Computed values

* SiC (P63mc), In on Si's site at the Si core of the Frank partial of vacancy type, 4H polytype, Burgers vector 1/4[0001], line along ⟨11-20⟩, fault plane (0001), lowest core structure found, one defect per 12.3 Å of line: r2SCAN meta-GGA (remark: this method missed its lab check in Si; the clean core has a lower form, which was corrected for) binding energy to the dislocation (positive if they attract, Fermi level 0.57 eV above the valence band) 3.17 eV, binding energy to the dislocation (positive if they attract, Fermi level 1.74 eV above the valence band) 1.87 eV